Computed values

Q: What does ωB97M-V/SMD//B3LYP-D4 give for the reaction of the HF₂⁻ anion with Al(OH)₂(H₂O)–NHAl(OH)₂(H₂O) (model compound for AlN) that cleaves the Al–N linkage in water (extra explicit waters: 3, etchant: 1 M, path: new group binds to the metal first) (remark: this method missed its lab check; includes the metal's uptake of water; the metal may hold too few waters; forms with a further bridge, which can be much lower, were left out)?
A: The G(reactant complex) − G(separated reactants) at 25 °C is -1.1 kJ mol⁻¹, the ΔG‡(TS1) vs. separated reactants (Al–F formation, 25 °C) is 26.9 kJ mol⁻¹, the Gibbs free energy of the first intermediate (bond intact, new non-water ligand on the metal) relative to the separated reactants at 25 °C is -34.1 kJ mol⁻¹, the Gibbs free energy change ΔG on going from the separated reactants to the second TS (Al–F bond formation) at 25 °C is 8.6 kJ mol⁻¹, the Gibbs energy of the 2nd intermediate with respect to the infinitely separated reactants at 25 °C (bond retained, new group other than water coordinated to the metal) is -65.8 kJ mol⁻¹ and the TS3 free energy vs. free reactants (Al-N bond rupture, 25 °C) is -23.0 kJ mol⁻¹.

Task: estimate the ωB97M-V/C-PCM//B3LYP-D4 result for the aqueous cleavage of the Si-N bond of Si(NH2)3-N(SiH3)2 (a cluster model of silicon nitride) by H2O2 (keeping its O-O bond) (3 further explicit waters, etchant at 1 mol/L) (remark: this method missed its lab check).
Answer: G(reactant complex) − G(separated reactants) at 25 °C 17.9 kJ mol⁻¹ and Gibbs free energy of the product complex relative to the separated reactants at 25 °C -10.6 kJ mol⁻¹

Task: estimate the ωB97M-V/C-PCM//B3LYP-D4 result for the aqueous cleavage of the Si-Si bond of Si(SiH3)(OH)2-SiH3 (a cluster model of silicon) by water (3 further explicit waters, in pure water, direct path with no adduct) (remark: this method missed its lab check).
Answer: G(reactant complex) − G(separated reactants) at 25 °C 9.6 kJ mol⁻¹, Gibbs energy of activation Δ‡G at 25 °C for step 1 (silicon–oxygen bond formation, silicon–silicon bond cleavage and hydrogen transfer) referenced to the separated reactants 93.7 kJ mol⁻¹, ΔG of the intermediate vs. separated reactants (bond broken, new group bound to the center, 25 °C) 81.3 kJ mol⁻¹, ΔG‡(TS2, H transfer) measured from the separated reactants at 25 °C 81.6 kJ mol⁻¹ and Gibbs free energy of the product complex relative to the separated reactants at 25 °C -100.8 kJ mol⁻¹

Task: estimate the LC-ωPBE-D3(BJ)/SMD//B3LYP-D4 result for the aqueous cleavage of the Si-N bond of Si(NH2)2F-NHSiH3 (a cluster model of silicon nitride) by HF2⁻ (4 further explicit waters, etchant at 1 mol/L, associative path) (remark: this method missed its lab check).
Answer: G(reactant complex) − G(separated reactants) at 25 °C 17.6 kJ mol⁻¹, G(TS1) − G(separated reactants) for Si–F bond formation with H transfer at 25 °C 39.4 kJ mol⁻¹, Gibbs free energy at 25 °C of adduct intermediate Int1 referenced to the infinitely separated reactants 5.5 kJ mol⁻¹, ΔG‡(TS2, H transfer) measured from the separated reactants at 25 °C 7.4 kJ mol⁻¹, relative Gibbs energy of the adduct INT2 (25 °C, separated reactants as zero) -28.4 kJ mol⁻¹ and free energy of the Si–F bond-forming transition state TS3 relative to the isolated reactants at 25 °C 20.0 kJ mol⁻¹